Calculated properties

| formula | symmetry | case | method | mean NN distance [Å] | geometric slab thickness excluding atomic radii [Å] | shortest nearest-neighbor distance [Å] |
|---|---|---|---|---|---|---|
| B2 ScAg | Pm-3m | (110) surface, 12.0 Å film | GGA-PBEsol | 2.858 | 9.567 | 2.798 |